[PET-OMat-S (machine-learned potential)] SnGe3SeSTe2 [Pm]: volume = 27.1 Å³/atom
[GGA-PBEsol] In2N3Sc [Cmc2_1], +1% uniaxial strain along [001]: volume = 15.3 Å³/atom